Simulation summary

PBEsol predicts that Hf2TlC (P63/mmc) has a resistivity anisotropy ρ_max/ρ_min of 5.90, a lowest principal resistivity ρ_min at 300 K (phonon scattering only) of 8.31 μΩ·cm, a line resistivity at 8 nm linewidth and 300 K (square cross-section) of 18.9 μΩ·cm, a Drude scattering time τ at 300 K of 25.6 fs, a DFT-PBEsol intraband plasma frequency of 4.08 eV and a phonon-limited electrical resistivity at 77 K from the Ziman formula of 1.87 μΩ·cm.